First-principles data

Compound	Theory	Shortest distance across the interface [Å]	Dipole-induced potential shift at the interface [eV]
Pm-3m PrCd(110) on Fm-3m Mg2Ge(110)	r2SCAN+rVV10	2.79	-0.33